First-principles data

gas-phase conversion of Rh(CH$_{2}$CHCH$_{2}$)$_{3}$ to Rh(CH$_{2}$CHCH$_{2}$)$_{2}$(CH$_{3}$CH$_{2}$O) via protonolysis by CH$_{3}$CH$_{2}$OH with release of CH$_{3}$CHCH$_{2}$ | ωB97X-D3(BJ) | Rh-O distance (new bond in the first product): 2.00 Å | Rh-O Mayer bond order (new bond in the first product): 0.63 | Hirshfeld charge on the Rh in the first product: 0.44 e | H-C distance (new bond in the second product): 1.10 Å | H-C Mayer bond order (new bond in the second product): 0.96
gas-phase ligand exchange Rh(hfac)(CO)2 + SiH2I2 → RhI(CO)2 + SiH2IOC(CF3)(CHC(CF3)(O)), hfac: hexafluoroacetylacetonate | ωB97X-D3(BJ) | Rh-O distance (reacting bond in the first reactant): 2.05 Å | Rh-O Mayer bond order (reacting bond in the first reactant): 0.74 | Hirshfeld charge on the Rh in the first reactant: 0.25 e | Si-I distance (reacting bond in the second reactant): 2.41 Å | Si-I Mayer bond order (reacting bond in the second reactant): 1.18 | Hirshfeld charge on the Si in the second reactant: 0.24 e
transition state of the gas-phase ligand exchange Rh(hfac)(CO)2 + BH3 → RhH(CO)2 + BH2OC(CF3)(CHC(CF3)(O)), singlet path, step 2 of 2; hfac: hexafluoroacetylacetonate | ωB97X-D3(BJ) | Rh-O distance (bond that the reaction breaks): 2.08 Å | Rh-O Mayer bond order (bond that the reaction breaks): 0.32 | B-H distance (bond that the reaction breaks): 1.89 Å | B-H Mayer bond order (bond that the reaction breaks): 0.15 | Rh-H distance (bond that the reaction forms): 1.58 Å | Rh-H Mayer bond order (bond that the reaction forms): 0.76